First-principles data

Within r2SCAN+rVV10, the reaction SiMe3(NMe2) → SiMe3* + NMe2* (SiMe3(NMe2) = (dimethylamino)trimethylsilane) on amorphous HfO2 with 6.7 F per nm² (1.19 nm² cell) (remark: one patch of a glass that a learned potential made; the slab has a lower form) is found to have an atoms-in-molecules (AIM) charge of the reacting Hf atom at the transition state of 2.67 e, an atoms-in-molecules (AIM) charge of the reacting F atom at the transition state of -0.84 e, an atoms-in-molecules (AIM) charge of the reacting Si atom at the transition state of 2.98 e and an atoms-in-molecules (AIM) charge of the reacting N atom at the transition state of -1.35 e.
P21/m AuAl(010) with one adsorbed H atom per cell (160 Å² surface cell, cell with β = 92°) was studied in r²SCAN, where its mean Al–H bond distance across the interface between added atoms and substrate equals 1.59 angstrom.
tetragonal (P42/nmc) ZrO2 with Y on 6.25% of the cation sites, Si on 3.12% of the cation sites and compensating vacancies on 1.56% of the O sites (stress-free, one quasi-random Zr29Y2SiO63 cell) was studied in DFT-LDA (remark: not checked against measurements), where its smallest of the three pseudocubic lattice parameters equals 5.055 angstrom, its intermediate-length cell edge in the pseudocubic setting equals 5.055 angstrom and its longest pseudocubic axis equals 5.098 angstrom.
An O atom (bonded to 1 In and 2 Zn; 1.55 Å from the defect) at interstitial H (charge +1; as a hydroxyl; nearest metals Ga at 2.3 Å, Zn at 2.5 Å, Zn at 2.7 Å, In at 2.8 Å and In at 3.5 Å) in amorphous InGaZnO4 generated with a cooling rate of 270 K/ps was studied in r²SCAN (remark: such values missed their lab check; a learned potential made the glass; includes a lasting rearrangement of the glass), where its C_Q(¹⁷O) equals 2.81 MHz and its electric-field-gradient (EFG) asymmetry η equals 0.36.
Within GGA-PBEsol, polar Pca2₁ HfO2 containing Mg on 3.12% of cation sites together with compensating O-site vacancies on 1.56% of O sites ((001) film at +3% biaxial strain, one quasi-random Hf31MgO63 cell) (remark: not checked against measurements) is found to have an a lattice parameter of 5.377 angstrom, a b of 5.166 angstrom and a cell parameter c of 4.974 angstrom.
Within DD-r2SCAN, interstitial C in beta-Si3N4 (P63/m) (in its lowest form at each charge) (remark: the supercell may bias an open shell's anisotropy; not checked against measurements) is found to have an algebraically smallest eigenvalue of Pij, the elastic dipole tensor, in the 0 charge state (positive if the crystal expands) of 3.5 eV, a middle principal value of the elastic dipole tensor Pij at q = 0 (positive = expands the crystal) of 8.4 eV and a maximum eigenvalue of the elastic dipole tensor Pij for q = 0 (positive = expansive) of 13.3 eV.
the gas-phase oxidative addition of SiH2Cl2 to Ni(CO)3 to form Ni(SiH2Cl)Cl(CO)3 was studied in CCSD(T)//ωB97X-D3(BJ) (remark: the same calculation in ωB97M-V missed its lab check on activation energies; a large T1 diagnostic; its basis overbinds saddles with such heavy atoms, so the barrier is probably too low), where its ΔH‡(298 K) relative to separated reactants on the singlet surface equals 92.4 kJ/mol.
Within r2SCAN+rVV10 on rescaled rev-vdW-DF2 geometries, As in place of one Ni atom in the top plane of the ferromagnetic Ni(111) surface (remark: the same calculation in rev-vdW-DF2 missed its lab check on pure metals) is found to have an E_sub (As from AsH3(g) − 3/2 H2(g), Ni to FM bulk Ni) of -2.27 eV and a segregation energy relative to the equivalent site 4.0 Å below the surface (negative if this site is favored) of -1.19 eV.
the gas-phase ligand exchange Mo(N(CH3)2)4 + SiH2Cl2 → Mo(N(CH3)2)3Cl + SiH2ClN(CH3)2 was studied in transition-state theory with Eckart tunneling on ωB97M-V//ωB97X-D3(BJ) (remark: not checked against measurements), where its log10(k∞/cm³ molecule⁻¹ s⁻¹) at 100 °C equals -19.0, its log10(k∞/cm³ molecule⁻¹ s⁻¹) at 200 °C equals -18.3, its log10(k∞/cm³ molecule⁻¹ s⁻¹) at 300 °C equals -17.7 and its log10(k∞/cm³ molecule⁻¹ s⁻¹) at 400 °C equals -17.3.
Within GGA-PBEsol, Li_C in 4H-SiC (4H polytype, quasi-cubic (k) C site, charge +3, Li relaxed off the site, like an interstitial beside a vacancy) (remark: from a small supercell, whose images affect the defect strongly) is found to have a Li···Si contact distance for the 3rd to 5th closest of the Si atoms adjacent to Li or to its site before relaxation of 2.36 angstrom, a Li–Si stretching force constant for the 3rd to 5th nearest Si among the neighbors of Li and of its initial site of 3.5 eV/Å², a 6th shortest Li···Si contact distance among Si atoms adjacent to Li or to its initial position of 2.38 angstrom, a stretching constant k(Li–Si) for the 6th nearest Si among atoms neighboring Li or its starting site of 3.1 eV/Å², a 7th shortest Li···Si contact distance among Si atoms adjacent to Li or to its initial position of 3.68 angstrom and a stretching constant k(Li–Si) for the 7th nearest Si among atoms neighboring Li or its starting site of -0.1 eV/Å².
Within r2SCAN+rVV10, a C atom (bonded to 3 H and C) of intact adsorbed EtOH on Mo(110), with half a layer of O in threefold hollows (2×1) (coverage 0.89 per nm²) is found to have a d_C-H of 1.09 angstrom, a C-C bond distance of 1.50 angstrom and a vertical distance above the highest heavy atom of the adsorbate-free surface of 3.0 angstrom.
Al-for-Hf substitution in a monoclinic HfO2(010) stack with Mo(110) electrodes on both sides (2.9 Å from the electrode's outer plane at interface 1, at a site bonded to 1 Mo + 5 O, 9.4×10¹³ per cm²) was studied in r²SCAN (remark: one site in one model; includes another atom's leaving its site; not checked against measurements), where its E_f(EF = electrode Fermi level) vs. fcc Al and hcp Hf equals 1.39 eV.